compound & space group & system & method & remark & result \\
\hline
vacancy-ordered double perovskite rubidium hexachlorostannate & - & under uniaxial strain of -1.5% in the [110] direction & r²SCAN & - & energy relative to the unstrained cell 0.466 meV/atom; uniaxial stress, positive in tension -0.352 GPa \\
tetragonal Sr2ZrSnO6 & I4/m & biaxial ε∥ = +2.25%, (001) plane & PET-MAD-S 1.6 (machine-learned potential) & - & energy relative to the unstrained cell 11.98 meV/atom; mean in-plane stress, positive in tension 6.118 GPa \\
zinc-blende GaSb & F-43m & +2% uniaxial strain along [111] & PBEsol & - & energy relative to the unstrained cell 3.181 meV/atom; uniaxial stress, positive in tension 1.815 GPa \\
trigonal InGa3TeSe3 & P3m1 & biaxial ε∥ = +0.75%, (0001) plane & r2SCAN+rVV10 & - & energy relative to the unstrained cell 0.978 meV/atom; mean in-plane stress, positive in tension 0.759 GPa \\
orthorhombic indium antimonide & Pmmn & [010] axis strained by -3%, remaining dimensions unchanged & PBE & doubtful & energy relative to the unstrained cell 8.463 meV/atom \\
rhombohedral KLiNb2O6 & R3 & (0001) biaxial strain, ε∥ = -3%, ε⊥ = 0 & PBE & - & energy relative to the unstrained cell 23.24 meV/atom; mean in-plane stress, positive in tension -8.080 GPa \\
orthorhombic Cs3Rb3O2Br2 & Fmmm & (001) biaxial strain, ε∥ = +3%, ε⊥ = 0 & SevenNet-l3i5 (machine-learned potential) & - & energy relative to the unstrained cell 7.487 meV/atom; mean in-plane stress, positive in tension 0.974 GPa \\
monoclinic InAl3NAs3 & Cm & biaxial ε∥ = +3%, (001) plane & CHGNet 0.3.0 (machine-learned potential) & - & energy relative to the unstrained cell 4.249 meV/atom; mean in-plane stress, positive in tension 1.195 GPa \\
CoNi3 & Cmmm & -1% biaxial strain in the (001) plane & MEAM (force field) & - & energy relative to the unstrained cell 2.591 meV/atom; mean in-plane stress, positive in tension -3.825 GPa \\
tetragonal Cd2TeSe & P-4m2 & biaxial ε∥ = -2.4%, (110) plane & Stillinger-Weber (force field) & - & energy relative to the unstrained cell 8.817 meV/atom; mean in-plane stress, positive in tension -1.955 GPa \\
trigonal Se & P3221 & +2% uniaxial strain along [0001] & PBE+D3(BJ) & - & energy relative to the unstrained cell 2.056 meV/atom; uniaxial stress, positive in tension 1.384 GPa \\
tetragonal Zn5Se4Te & I-4m2 & biaxial ε∥ = -1%, (100) plane & Stillinger-Weber (force field) & - & energy relative to the unstrained cell 1.929 meV/atom; mean in-plane stress, positive in tension -1.314 GPa \\